{"compound": "Mg2WMo", "space_group": "P4mm", "method": "MACE-MPA-0 (machine-learned potential)", "average volume per atom [Å³ per atom]": 18.1}
{"compound": "In3Al3P4As2", "space_group": "P3m1", "system": "+1% biaxial strain in the (0001) plane", "method": "MS0", "average volume per atom [Å³ per atom]": 24.3}
{"compound": "UCuP2", "space_group": "I4/mmm", "method": "DFT-PBEsol", "average volume per atom [Å³ per atom]": 15.8}
{"compound": "Cs4NiPtSe4", "space_group": "Cm", "method": "DFT-PBEsol", "average volume per atom [Å³ per atom]": 31.5}
{"compound": "ZnInGeAs3", "space_group": "Cm", "system": "ε_biax = +1.5% in the (001) plane", "method": "MACE-MPA-0 (machine-learned potential)", "average volume per atom [Å³ per atom]": 26.0}
{"compound": "Sr2MgPb3", "space_group": "Cm", "method": "DFT-HSE06", "average volume per atom [Å³ per atom]": 32.7}
{"compound": "Co2Pt2Ni7", "space_group": "C2/m", "method": "EAM (force field)", "average volume per atom [Å³ per atom]": 11.4}
{"compound": "Na2TiN2", "space_group": "P-3m1", "method": "PET-MAD-S 1.6 (machine-learned potential)", "average volume per atom [Å³ per atom]": 15.9}
{"compound": "Y2FeAu", "space_group": "P4/mmm", "system": "ε_biax = +1.5% in the (001) plane", "method": "DFT-r2SCAN", "remark": "doubtful", "average volume per atom [Å³ per atom]": 22.4}
{"compound": "In5GaAs2Sb4", "space_group": "Cm", "system": "ε_biax = +1% in the (010) plane", "method": "DFT-r2SCAN", "average volume per atom [Å³ per atom]": 32.3}
{"compound": "Pb2CdSnSe2S2", "space_group": "Pm", "system": "ε_biax = +1.6% in the (100) plane", "method": "DFT-PBEsol", "average volume per atom [Å³ per atom]": 25.2}
{"compound": "orthorhombic BaSiO3", "system": "under 3 GPa", "method": "rigid-ion Morse (force field)", "average volume per atom [Å³ per atom]": 15.3}
{"compound": "Tl2InBi3", "space_group": "P4/mmm", "method": "DFT-r2SCAN", "average volume per atom [Å³ per atom]": 31.5}
{"compound": "C6H6INO", "space_group": "P21", "system": "under 1.5 GPa", "method": "rVV10", "average volume per atom [Å³ per atom]": 10.4}
{"compound": "beta-oxygen (O)", "system": "ε_biax = -2% in the (0001) plane", "method": "DFT (LDA)", "average volume per atom [Å³ per atom]": 13.9}
{"compound": "SrCa6", "space_group": "R-3", "method": "DFT-r2SCAN", "average volume per atom [Å³ per atom]": 45.0}